Simulation summary

Sb_Zn in Zn₄P₆N₁₂O (I4̄3m, cubic) (1 in 8) was studied in DFT-PBEsol, where its net spin moment of the cell equals 1 μB and its largest spin moment on one atom equals 0.207 μB.
A neutral Ga vacancy (site 5 of 5) in InGa5Sb6 (P3m1) (36-atom cell) was studied in vdW-DF2 (remark: doubtful: the moment doesn't fit the electron count, so bands are partly filled on this k-mesh), where its net spin moment of the cell equals 0.711 μB and its largest spin moment on one atom equals 0.060 μB.
Within PBEsol+U, S_N in Ba₃NiN₂O (P4/mmm, tetragonal) (1 in 8) is found to have a net spin moment of the cell of 7.002 μB and a largest spin moment on one atom of 1.198 μB.
Ti_La in rhombohedral perovskite LaAlO₃ (1 in 8) was studied in DFT-PBEsol, where its net spin moment of the cell equals 1 μB and its largest spin moment on one atom equals 0.777 μB.
Within DFT-PBEsol, neutral v_K in KBi₂SbO₆ (R3, rhombohedral) (40-atom cell) (remark: doubtful: the moment doesn't fit the electron count, so bands are partly filled on this k-mesh) is found to have a net spin moment of the cell of 0.751 μB and a largest spin moment on one atom of 0.092 μB.
Neutral v_Zn (site 6 of 7) in Zn₇S₂Te₅ (R3m, rhombohedral) (42-atom cell) was studied in BEEF-vdW (remark: doubtful), where its net spin moment of the cell equals 0.359 μB and its largest spin moment on one atom equals 0.058 μB.
Within TM, Hg_In in cerium indium carbide (Ce₃InC) (R3̄m, rhombohedral) (1 in 7) is found to have a net spin moment of the cell of 13.94 μB and a largest spin moment on one atom of 0.601 μB.
Sn substituting for As in NaScAs2O7 (C2) (25% Sn) was studied in AK13, where its net spin moment of the cell equals 1 μB and its largest spin moment on one atom equals 0.707 μB.